DFT results

## F on O's site in amorphous InGaZnO4 of low density (5.24 g/cm³), at an O site originally bonded to Zn at 2.00 Å, In at 2.04 Å, In at 2.05 Å
hybrid DFT (HSE06) results
remark: a learned potential made the glass; not checked against measurements; one site in one model
O vacancy filling energy relative to ½F2 (q = 0 empty, q = +1 filled, E_F at the CBM, negative if exothermic): -3.78 eV
O vacancy filling energy relative to ½F2 (q = +2 empty, q = +1 filled, E_F at the CBM, negative if exothermic): -4.04 eV